First-principles data

When LaCoGe in No. 129 (biaxial ε$_{∥}$ = -1.5%, (001) plane) is calculated with HSE06, the calculated band gap is 0.0 eV.